Ba2ZnWO6 [Fm-3m]
functional: vdW-DF3-opt2
B<sub>0</sub>: 139 GPa

FeCoB<sub>2</sub> [Amm2]
functional: PET-OMat-S (machine-learned potential)
B<sub>0</sub>: 280 GPa

Pt<sub>2</sub>CuZn [Pmmm]
functional: PBEsol
B<sub>0</sub>: 214 GPa

Ag4Cu3Al [I4/mmm], on the lattice of Pt4Cu3Al
functional: r2SCAN
B<sub>0</sub>: 186 GPa

Zr<sub>4</sub>C<sub>2</sub>NO [Imma]
functional: SevenNet-l3i5 (machine-learned potential)
B<sub>0</sub>: 224 GPa

Mn<sub>2</sub>Co<sub>3</sub>PtNi<sub>2</sub> [Pmm2]
functional: PBEsol
B<sub>0</sub>: 237 GPa

Cr<sub>3</sub>Ir<sub>13</sub> [Amm2]
functional: PET-OMat-S (machine-learned potential)
B<sub>0</sub>: 294 GPa

Pt<sub>2</sub>PbSn [Fdd2]
functional: MACE-MPA-0 (machine-learned potential)
B<sub>0</sub>: 101 GPa